Simulation summary

We ran SevenNet-l3i5 (machine-learned potential) on Pt12Cr (Im-3) (remark: not the ground state; without LO-TO splitting) and found that its ω_max(Γ) is 218 cm^-1. We ran PBEsol on Ta3Pd (Cmmm) (remark: without LO-TO splitting) and found that its ω_max(Γ) is 186 cm^-1. When C2Cl16Si6 (P-1) (at 4.5 GPa) is calculated with HSE06+D3(BJ) (remark: without LO-TO splitting), the ω_max(Γ) is 943 cm^-1. We ran PBEsol on MgNaSbI6 (P312) (remark: without LO-TO splitting) and found that its ω_max(Γ) is 215 cm^-1. When HgCd3S2Te2 (Pmm2) is calculated with PBEsol (remark: without LO-TO splitting), the ω_max(Γ) is 261 cm^-1. We ran SevenNet-l3i5 (machine-learned potential) on SrAg6Sn2 (P4/mmm) (remark: doubtful: it relaxed to a cell whose proportions differ from the given one's by over 8%; without LO-TO splitting) and found that its ω_max(Γ) is 137 cm^-1. When BiPbPO6 (P312) is calculated with LDA (remark: without LO-TO splitting), the ω_max(Γ) is 693 cm^-1. We ran PET-OMAD-S (machine-learned potential) on SnZnPbS3 (P3m1) (remark: without LO-TO splitting) and found that its ω_max(Γ) is 252 cm^-1. We ran r²SCAN on HgAu2SiS2Se2 (Fmm2) (remark: without LO-TO splitting) and found that its ω_max(Γ) is 468 cm^-1. When Cu2Co5Cr (I4/mmm) is calculated with PBEsol (remark: doubtful; without LO-TO splitting), the ω_max(Γ) is 268 cm^-1. When PtCd2O4 (Cmmm) is calculated with BEEF-vdW (remark: without LO-TO splitting), the ω_max(Γ) is 516 cm^-1. We ran r²SCAN on GaCuPd2 (P4/mmm) (+1.6% biaxial strain in the (001) plane, other dimensions held) (remark: without LO-TO splitting) and found that its ω_max(Γ) is 207 cm^-1.